bare a-Al₂O₃, surface Al atom (bonded to 5 O, and to F of the adsorbate; 0.9 Å below the adsorbate-free surface's top heavy atom) beside reacted WF6 (split into F5W (on Al and O) and F (on Al)), coverage 0.90 per nm² by HSE06 ΔSCF on r2SCAN+rVV10 geometries (remark: its lab check passed, but had no case like this; one small patch, and a learned potential made the glass; its calibration, in a metal, may not carry over; other products may be lower) → binding energy E_b of the aluminum 2p3/2 level with respect to the vacuum level of the surface without adsorbates (calibrated to one measured line) 80.84 eV
pristine Al(111), surface Al atom (bonded to 8 Al, and to Si of the adsorbate; 0.1 Å above the adsorbate-free surface's top heavy atom; one of 2 alike) beside the adsorbed product of the step SiH2Cl* → SiH2* + Cl* (earlier: SiH2Cl2 dissociates at its bond to Cl), coverage 0.91 per nm² by r2SCAN ΔSCF on r2SCAN+rVV10 geometries (remark: its lab check passed, but had no case like this; the product may have lower forms) → E_B(Al 2p3/2) (E_F = 0, calibrated to one experimental line) 72.52 eV, Al 2p3/2 binding energy shift relative to the substrate peak -0.13 eV, initial-state contribution to the Al 2p3/2 core-level shift relative to the substrate peak -0.16 eV, Al 2p3/2 final-state shift vs. the substrate line 0.03 eV